Simulation summary

Task: estimate the PBEsol with the coupling to phonons result for YRh6Si3B in P-6m2.
Answer: Sommerfeld coefficient 12.39 mJ/(mol K²)

Q: What does PBEsol with the coupling to phonons give for LuYHg2 in Fm-3m?
A: The Sommerfeld coefficient is 10.30 mJ/(mol K²).

Task: estimate the PBEsol with the coupling to phonons result for Y4SiS3 in I4/mmm.
Answer: Sommerfeld coefficient 7.77 mJ/(mol K²)

Task: estimate the PBEsol with the coupling to phonons result for Sc3Al3Ge2Si in P-62m.
Answer: Sommerfeld coefficient 10.39 mJ/(mol K²)

Task: estimate the PBEsol with the coupling to phonons result for Ba2ZnAlGe2 in P-6m2.
Answer: Sommerfeld coefficient 16.74 mJ/(mol K²)

Task: estimate the PBEsol with the coupling to phonons result for Li4H in Pm-3m.
Answer: Sommerfeld coefficient 7.82 mJ/(mol K²)

Q: What does PBEsol with the coupling to phonons give for LiCoTaSe4 in R3m?
A: The Sommerfeld coefficient is 17.48 mJ/(mol K²).

Q: What does PBEsol with the coupling to phonons give for YAgAl2 in R-3m?
A: The Sommerfeld coefficient is 8.58 mJ/(mol K²).